## isolated Zn adatom at the B-type step (triangular microfacet) on Ir(111)
r2SCAN+rVV10 results
remark: this method missed its lab check on barriers
barrier for descending the step by a hop, from its upper edge: 0.233 eV